{"formula": "AgBaIn4", "sg": "Cmcm, #63", "xc": "PBEsol", "E_f [eV atom⁻¹]": -0.33}